Simulation summary

Task: estimate the PBE result for the (100) surface of matlockite-type SrFBr [P4/nmm] (4.2 Å film).
Answer: surface energy 0.22 J/m²

Q: What does PBEsol give for a neutral In interstitial in CsInO2 [P63/mmc] (32-atom cell, from the pure elements)?
A: The ΔEf is 6.25 eV.

Q: What does r2SCAN give for the (100) surface of tetragonal PtNiSi [I-4m2] (3.9 Å film)?
A: The electronic density of states near the Fermi level (within about 0.2 eV) is 0.485 states/eV per atom.

Task: estimate the PBE result for the (100) surface of monoclinic RuIr6 [C2/m] (4.2 Å film) (remark: doubtful: it includes the strain energy of another functional's geometry).
Answer: surface energy 3.20 J/m²

Task: estimate the LAK result for the (001) surface of tetragonal γ-lithium metaaluminate (7.8 Å film).
Answer: calculated E_gap 4.34 eV

Q: What does PBE give for O replacing N (site 4 of 4) in monoclinic ordered W0.125Mo0.875N [P2/m] (12.5% O)?
A: The electronic density of states near the Fermi level (within about 0.4 eV) is 0.503 states/eV per atom.

Task: estimate the LDA result for the (010) surface of orthorhombic ordered Hf0.5Ti0.5Si2 [Amm2] (5.4 Å film).
Answer: vacuum work function 4.46 eV

Task: estimate the MACE-MPA-0 (machine-learned potential) result for orthorhombic BaSrTiNbO6 [Pmmm].
Answer: compression modulus 162 GPa

Task: estimate the LDA result for the (11-20) surface of ScGaN2 [P3m1] (5.1 Å film) (remark: doubtful: it includes the strain energy of another functional's geometry).
Answer: surface energy 1.80 J/m²

Q: What does PET-MAD-S 1.6 (machine-learned potential) give for cubic ordered LaMg0.25Zn0.75 [Im-3m]?
A: The heat of formation is -0.24 eV atom⁻¹.

Task: estimate the HSE03 result for 2H-tin(IV) sulfide.
Answer: calculated E_gap 1.90 eV
As measured, it has a band gap of 2.2 eV (298 K, direct).

Task: estimate the PBE+D3(BJ) result for a sheet of ZrPtSe2Te2 [Pm] (2 layers).
Answer: energy of cleavage 0.62 J/m²

Q: What does PBE give for the (010) surface of orthorhombic tantalum(V) oxide [Cmmm] (19.7 Å film)?
A: The E_vac − E_VBM is 5.60 eV.

Q: What does LDA give for the (010) surface of orthorhombic Fe2CoPt [Immm] (8.5 Å film)?
A: The calculated E_gap is 0.00 eV.

Q: What does LDA give for the (001) surface of monoclinic GaAl2 [C2/c] (4.6 Å film) (remark: doubtful: it includes the strain energy of another functional's geometry)?
A: The surface energy is 0.85 J/m².

Task: estimate the PBE result for orthorhombic Ta2VSi6 [C222].
Answer: electronic density of states near the Fermi level (within about 0.2 eV) 0.401 states/eV per atom, G_VRH 139.8 GPa and VRH-averaged elastic modulus E 333.1 GPa